Task: estimate the PET-OMat-S+D3(BJ) (machine-learned potential) result for HfGeSn₃S₅Se₅ (#156).
Answer: bulk modulus 36 GPa